Computed values

When MnFe2PtNi12 (space group R-3m) is calculated with GGA-PBEsol, the net magnetization is 1.00 μB/atom.
We ran r²SCAN on La2FeAlO6 (space group P4/mmm, No. 123) (remark: doubtful) and found that its net magnetization is 0.46 μB/atom.
When Gd2O2Se (space group P-3m1, No. 164) (+0.75% uniaxial strain along [0001]) is calculated with PBE+U, the net magnetization is 2.80 μB/atom.
When GdHf2Ge2 (space group I4/mmm, No. 139) is calculated with GGA-PBE, the net magnetization is 1.42 μB/atom.
We ran PBE+U on CdNi2S2O10 (space group Fddd, No. 70) and found that its net magnetization is 0.00 μB/atom.
We ran GGA-PBE on SrBeTiPb2 (space group P4/nmm, No. 129) (-0.75% biaxial strain in the (001) plane) (remark: doubtful) and found that its net magnetization is 0.28 μB/atom.
When Ca3Fe6NiB2 (space group R-3m) is calculated with GGA-PBE, the net magnetization is 0.99 μB/atom.
When Co3InN (space group Pm-3m) is calculated with RPBE, the net magnetization is 0.60 μB/atom.
We ran r²SCAN on MnVAsSb (space group P3m1) (at 2 GPa) and found that its net magnetization is 1.10 μB/atom.
We ran GGA-PBEsol on LuDyFe4 (space group F-43m) (-1.2% biaxial strain in the (001) plane) and found that its net magnetization is 0.10 μB/atom.
When Rb3VO3 (space group P2_1/c, No. 14) is calculated with r²SCAN, the net magnetization is 0.00 μB/atom.
We ran DFT-LDA on MnFe2Ni (space group P4/mmm, No. 123) (remark: doubtful) and found that its net magnetization is 0.54 μB/atom.